First-principles data

compound  symmetry  case  theory  remark  result
clean TiN(100) vs. amorphous Si3N4 (4.3 NH2/nm², 4.3 NH/nm²)  -  initial uptake of bis(ethylcyclopentadienyl)ruthenium after the inhibitor dichlorodimethylsilane (100 Pa; a full layer wherever it stays), gas-phase precursor at a pressure of 10 Pa  transition-state theory on r²SCAN+rVV10 (no better than guessing on published processes)  this method missed its lab check on sticking probabilities; first steps on ideal surfaces, not a film's selectivity; one patch of a glass that a learned potential made; the limits are for a further step that takes 1 s or no time; the slab has a lower form; this approach missed its lab check on selectivity; uptake on Si3N4 may be too high; uptake on TiN(100) may be too high  lower bound of log10 of the TiN(100)-to-Si3N4 uptake-rate ratio at 250 °C 30.8; lower bound of log10 of the TiN(100)-to-Si3N4 uptake-rate ratio at 350 °C 26.0; log10 of the TiN(100)/Si3N4 uptake rate ratio, upper limit, at 250 °C 35.0; log10 of the TiN(100)/Si3N4 uptake rate ratio, upper limit, at 350 °C 29.5
amorphous SiO2 with a surface OH density of 4.1 nm⁻²  -  gain peak (mostly the wag of CH2 bonded to C and Si) in the infrared difference spectrum (after less before, reacting groups only, field normal to the surface, 20 cm-1 line width) of the step O-H* + Si(nPr)(OMe)3 → O-Si(nPr)(OMe)2* + MeOH, in-plane cell area of 1.5 nm²  r²SCAN+rVV10  such values missed their lab check in r2SCAN+rVV10; one small patch, and a learned potential made the glass; the product may have lower forms  harmonic frequency ω 1231 cm-1
CNH* dissociation into NH* and C* on the Al-terminated RuAl(100) surface  -  -  r²SCAN+rVV10//rev-vdW-DF2  not checked against measurements  reaction energy for separately adsorbed reactants and products 0.26 eV
rutile SnO2  P42/mnm  Er on Sn's site  r²SCAN with HSE06 band edges  a further charge may be stable; this method missed its lab check  highest stable charge state 0.00 e; lowest stable charge state -1 e